## La<sub>2</sub>ZnO<sub>4</sub> (C2/m), (111) face, terminated by Zn over O, from the bulk band edges
DFT-r2SCAN results
electron affinity: 1.67 eV

## ZnAlAsSe (R3m), vacant As site (Va<sub>As</sub>)
DD-RSH-CAM results
remark: further charges may be stable
transition level above valence band (+3/+1): 0.84 eV
transition level below conduction band (+3/+1): 2.00 eV
transition level above valence band (+1/-1): 1.46 eV
transition level below conduction band (+1/-1): 1.38 eV
transition level above valence band (-1/-3): 2.67 eV
transition level below conduction band (-1/-3): 0.16 eV

## AgIn<sub>2</sub>AsS<sub>2</sub> (I-4m2), interstitial H atom (H<sub>i</sub>), in the growth that favours it most
r2SCAN+rVV10 with HSE06 band edges results
formation energy with Fermi level at valence band top (charge +1): 0.52 eV
formation energy with Fermi level at valence band top (charge 0): 1.30 eV
formation energy with Fermi level at valence band top (charge -1): 2.81 eV

## beta-calcium nitride, N interstitial (N<sub>i</sub>)
DD-RSH-CAM results
transition level above valence band (+1/0): 1.62 eV
transition level below conduction band (+1/0): 0.41 eV
transition level above valence band (0/-1): 1.84 eV
transition level below conduction band (0/-1): 0.19 eV

## hexagonal boron nitride, interstitial H atom neighboring a vacant N site (H<sub>i</sub>–Va<sub>N</sub>)
PBE0 results
binding energy (positive if they attract) (v_N(+1) + H_i(+1) → v_N–H_i(+2)): -0.05 eV
binding energy (positive if they attract) (v_N(+1) + H_i(-1) → v_N–H_i(0)): 3.35 eV
binding energy (positive if they attract) (v_N(0) + H_i(-1) → v_N–H_i(-1)): 1.77 eV

## Ca<sub>2</sub>InN (Cmcm), (021) face, terminated by CaIn over N
DFT-r2SCAN results
surface energy: 0.81 J/m2

## K<sub>3</sub>P<sub>6</sub>N<sub>11</sub> (P4<sub>1</sub>32), interstitial H atom (H<sub>i</sub>), in the growth that favours it most
r2SCAN with HSE06 band edges results
formation energy with Fermi level at valence band top (charge +1): -1.28 eV
formation energy with Fermi level at valence band top (charge -1): 4.74 eV

## (101̄)-oriented Ga(SO₄)F surface (C2/c), O-terminated, with GaSO₂F beneath, from the bulk band edges
DFT-HSE06 results
electron affinity: 3.71 eV